When Pu(HF2)F3 [C2/c] is calculated with r2SCAN+rVV10, the net magnetization is 0.00 μ_B/atom. When the (001) facet of Li3Sr2NbN4 [Pnnm] (outermost layer 2 Li (out of Li2SrN2), subsurface SrN2 (out of Li2SrN2) and Li2Sr2Nb2N4, from the bulk band edges) is calculated with HSE06, the EA is 0.14 eV. We ran r2SCAN+rVV10 with HSE06 band edges on a chromium-for-zinc substitution (Cr_Zn) in ordered Hg0.5Zn0.5Se [Pna21] and found that its emission bandwidth at 300 K for hole capture by a center of charge 0 is 0.26 eV. We ran r2SCAN+U on the (112) surface of BaMgCoF6 [C2/c] (ending in 4 F over MgCo) and found that its E − E_VBM of occupied surface states is 0.15 eV and its isotropic part of the surface stress tensor (positive for tension) is 0.6 N/m. When a neutral Sb vacancy in InSbSe2 [R-3m] (Sb-rich) is calculated with r2SCAN+rVV10, the energy of formation is -0.19 eV. We ran r2SCAN on the (100) facet of Co21Ge2B6 [Fm-3m] (outermost layer B, subsurface 2 Ge) and found that its electron work function is 4.84 eV. In the lab, CdS (P63mc) shows an electron affinity of 4.5 eV (approximate value). We ran r2SCAN+rVV10 on the (10-14) facet of cadmium(II) sulfide (CdS) [R3m] (outermost layer Cd, subsurface Cd and S, from the bulk band edges) and found that its EA is 4.15 eV. When a dilute Bi impurity in β-tantalum heminitride is calculated with r2SCAN (remark: it replaces Ta; with a chemical potential of -0.39 eV for the replaced atom), the impurity solution energy relative to its pure element is 5.23 eV. When a manganese-for-zirconium substitution (Mn_Zr) in reidite (zirconium orthosilicate) (under the most favorable growth conditions for the defect) is calculated with r2SCAN with HSE06 band edges, the defect formation energy at the valence band maximum (q = +2) is 1.49 eV, the defect formation energy at the valence band maximum (q = +1) is 2.03 eV, the defect formation energy at the valence band maximum (q = 0) is 2.87 eV, the defect formation energy at the valence band maximum (q = -1) is 4.65 eV and the defect formation energy at the valence band maximum (q = -2) is 7.33 eV. We ran DD-RSH-CAM on a nitrogen-for-sulfur substitution (N_S) in ordered AgIn0.5Ga0.5S2 [I-4] and found that its E(0/-1) - E_VBM is 1.04 eV and its E_CBM - E(0/-1) is 1.30 eV. When the (100) surface of Ba3SrTi4O12 [I4mm] (ending in half a plane of Ti4O8 over Ba3SrO4, from the bulk band edges) is calculated with HSE06, the ionisation energy is 6.52 eV. We ran r2SCAN on the (101) facet of dicobalt boride (Co2B) [I4/mcm] (outermost layer Co, subsurface B) and found that its electron work function is 4.41 eV. When the (11-1) facet of silver lanthanum double tungstate (LaAgW2O8) [C2/m] (outermost layer O, subsurface O, from the bulk band edges) is calculated with HSE06, the EA is 3.96 eV. When the praseodymium vacancy (V_Pr) in BaPr2Sc2O7 [P42/mnm] is calculated with r2SCAN with HSE06 band edges (remark: further charges may be stable), the 300 K emission peak width (FWHM) for capture of a CBM electron by the -2 charge state is 0.68 eV. When the nitrogen vacancy (V_N) in Zr2N2Se [P63/mmc] is calculated with HSE06 (remark: further charges may be stable), the E(+3/+2) - E_VBM is 0.20 eV, the E_CBM - E(+3/+2) is 0.95 eV, the E(+2/+1) - E_VBM is 0.46 eV, the E_CBM - E(+2/+1) is 0.70 eV, the E(+1/0) - E_VBM is 1.14 eV and the E_CBM - E(+1/0) is 0.01 eV. We ran r2SCAN on the (100) facet of L21 Ru2CrSn (outermost layer CrSn, subsurface 2 Ru and, on the other side, outermost layer 2 Ru, subsurface CrSn) and found that its average surface energy of the two slab faces is 2.66 J/m^2 and its azimuthally averaged mean surface stress (tensile > 0) is 1.9 N/m.